Computed values

Crystal & Symmetry & Case & Theory & Harmonic average of the effective mass of holes over crystal directions [m_0] & Energy difference ΔE with respect to the unstrained lattice [meV/atom] & Mean biaxial stress (tension positive) [GPa] \\
\hline
hexagonal zirconium carbide & #186 & biaxial ε_∥ = -1%, (0001) plane & GGA-PBEsol & 1.083 & 1.495 & -1.504 \\